Computed values

compound; case; functional; remark; E_B(As 3d5/2) (adsorbate-free surface E_vac = 0, calibrated to one experimental line) [eV]
bare (110) face of InAs; "surface As atom (bonded to 3 In, and to Zn of the adsorbate; 0.3 Å below the adsorbate-free surface's top heavy atom) beside the adsorbed product of the step ZnEt2 → ZnEt* + Et*, surface concentration Γ = 0.64 nm⁻²"; PBEsol ΔSCF on r²SCAN+rVV10 geometries; "its lab check passed, but had no case like this; its calibration, in a metal, may not carry over; the product may have lower forms"; 45.57
bare (110) face of GaAs; "surface As atom (bonded to 2 Ga, and to O of the adsorbate; 0.2 Å above the adsorbate-free surface's top heavy atom) beside adsorbed atomic O, surface concentration Γ = 0.74 nm⁻²"; HSE06 ΔSCF on r²SCAN+rVV10 geometries; "its lab check passed, but had no case like this; its calibration, in a metal, may not carry over; a bond of the surface opens"; 46.26
bare In0.5Ga0.5As(110); "surface As atom (bonded to Ga and 2 In, and to Si of the adsorbate; 0.4 Å below the adsorbate-free surface's top heavy atom) beside reacted SiH2I2 (split into H2ISi (on As) and I (on In)), coverage 0.69 per nm²"; PBEsol ΔSCF on r²SCAN+rVV10 geometries; "its lab check passed, but had no case like this; the alloy is an ordered stand-in; its calibration, in a metal, may not carry over; other products may be lower"; 46.03